Calculated properties

| Crystal | Symmetry | System | Method | Result | experimental value |
|---|---|---|---|---|---|
| AlWO5 | Pc | - | HSE06+D3 | largest atomic moment 0.55 μB; magnetisation 0.00 T; lead of parallel spins over the best other order -4 meV per magnetic atom | - |
| TiWO5 | P-1, triclinic | - | r²SCAN+rVV10 | net magnetic moment 0.0 μB per atom | - |
| KNbMoO6 | P4bm, tetragonal | - | DFT-HSE06 | computed band gap 1.7 eV | - |
| η-Mn3N2 | I4/mmm | (001) surface | DFT-r2SCAN | surface energy 1.2 J/m² | - |
| CaC2-type BaC2 | - | - | DFT-r2SCAN | density 3.86 g/cm³; energy above competing phases 51 meV/atom; cohesive energy 5.84 eV/atom | density 3.895 g/cm³ (tetragonal, X-ray) |
| Ag3AlGe2 | Cmmm, orthorhombic | - | DFT-r2SCAN | net magnetic moment 0.0 μB per atom | - |
| Mn2Ir | Cmcm, orthorhombic | - | DFT-r2SCAN | shear modulus 102 GPa; Young's modulus 251 GPa | - |
| Ni3CuAl3Si5 | R3m, rhombohedral | - | DFT-r2SCAN | formation energy -0.4 eV per atom | - |
| As2Te3 | P6_3cm, hexagonal | (10-10) surface plane | r²SCAN+rVV10 | surface energy 0.3 J/m² | - |
| Co2MnO5(OH) | Pmn2_1, orthorhombic | - | DFT-r2SCAN | formation energy -1.4 eV per atom | - |
| LaMoN3 | R3c, rhombohedral | (12-32) surface plane | DFT-PBEsol | surface energy 1.4 J/m² | - |
| YAlO3 | Pnma | - | DFT-r2SCAN | density 5.35 g/cm³; energy above competing phases -2 meV/atom; cohesive energy 6.88 eV/atom | density 5.35 g/cm³ (perovskite, from unit-cell volume) |
| Cu3Zn3In | P-3m1, trigonal | - | DFT-r2SCAN | formation energy -0.1 eV per atom | - |
| In5AlO4 | P-3m1 | - | DFT-r2SCAN | density 6.72 g/cm³; energy above competing phases 30 meV/atom; cohesive energy 4.27 eV/atom; states at Fermi level 0.16 per eV per atom | - |
| LuCoC | P21/c | - | DFT-r2SCAN | density 10.36 g/cm³; energy above competing phases 161 meV/atom; cohesive energy 5.79 eV/atom; states at Fermi level 0.53 per eV per atom | - |
| ordered CuI0.75Br0.25 | Cm, monoclinic | - | derived from VASP (r²SCAN) and from the RPA on formation and cohesion (on r²SCAN's orbitals) | excess of the RPA's formation energy over the functional's -0.04 eV per atom | - |
| Fr3NiFe2O6 | P-3 | - | r²SCAN+U | net magnetic moment 0.0 μB per atom | - |
| CaCoCrWSe6 | P1, triclinic | - | DFT-r2SCAN | formation energy -0.8 eV per atom | - |
| Au5SbS4 | Cm, monoclinic | - | r²SCAN+rVV10 | volume 23 Å³ per atom | - |
| Li3MgNi3RuO8 | P2, monoclinic | - | r²SCAN+U | computed least direct gap 0.96 eV | - |
| Co2Be | I4/mcm, tetragonal | - | DFT-r2SCAN | bulk modulus 193 GPa | - |
| B3AsP2 | Imm2, orthorhombic | (211) surface plane | r²SCAN+rVV10 | surface energy 2.2 J/m² | - |
| NiAlGe2 | I4/mmm, tetragonal | - | DFT-r2SCAN | volume 16 Å³ per atom | - |
| Cu3SF | P2_1/m, monoclinic | - | r²SCAN+rVV10 | computed least direct gap 1.46 eV | - |